First-principles data

HSE06 ΔSCF on r²SCAN+rVV10 geometries gives a Hf atom (in HHfI2O; bonded to O and 2 I, and to 3 O of the surface) of the adsorbed product of the step O-HfI3* + H2O → O-HfI2(OH)* + HI (earlier: HfI4 binds at O-H and loses I as HI) on hydroxylated monoclinic HfO2(-111) surface (2.3 terminal OH/nm², 2.3 bridging OH/nm²) (surface coverage 0.76 nm⁻²) (remark: its lab check passed, but had no case like this; the product may have lower forms; less sure for a transition metal in a compound) a Hf 4f7/2 relative binding energy (substrate line set to zero) of 0.59 eV.